Calculations on CaPdSi$_3$ (I4mm, No. 107) with r2SCAN yield an imaginary part of the interband dielectric function at 3 eV of 19 and an imaginary part of the interband dielectric function at 5 eV of 7.3.